{"formula": "ordered Cs0.4Li0.6Br", "sg": "C2/m, monoclinic", "case": "point defect Se_Br (4-fold site), 1 in 15", "xc": "DFT-r2SCAN", "substitution energy [eV]": 2.75}
{"formula": "magnesium aluminum boride MgAlB4", "sg": "P6/mmm, hexagonal", "case": "point defect Sn_Mg, 1 in 4", "xc": "WC", "remark": "doubtful: it includes the strain energy of another functional's geometry", "substitution energy [eV]": 2.75}
{"formula": "lanthanum platinum arsenide LaPtAs", "sg": "P6_3/mmc, hexagonal", "case": "point defect Pb_As, 1 in 12", "xc": "DFT-HSE06", "substitution energy [eV]": 2.04}
{"formula": "AgNCO", "sg": "P2_1/m, monoclinic", "case": "point defect Ru_Ag, 1 in 8", "xc": "vdW-DF2", "remark": "doubtful: it includes the strain energy of another functional's geometry", "substitution energy [eV]": 2.37}
{"formula": "SrCaMnSe3", "sg": "Cmcm", "case": "Fe substituting for Mn, 1 in 6", "xc": "r²SCAN+rVV10", "remark": "not the ground state", "substitution energy [eV]": 1.32}
{"formula": "platinum bismuth telluride Pt2Bi3Te", "sg": "P-3, trigonal", "case": "point defect Br_Te, 1 in 6", "xc": "DFT-PBEsol", "substitution energy [eV]": 0.60}
{"formula": "Sr-Mg-Sc-Au compound SrMgSc2Au4", "sg": "R-3m, rhombohedral", "case": "point defect Hf_Sc, 1 in 8", "xc": "MACE-MPA-0 (machine-learned potential)", "substitution energy [eV]": 0.76}
{"formula": "Ga2Al3N5", "sg": "Imm2", "case": "Ge substituting for Ga, 1 in 10", "xc": "DFT (LDA)", "remark": "doubtful: it includes the strain energy of another functional's geometry", "substitution energy [eV]": 2.21}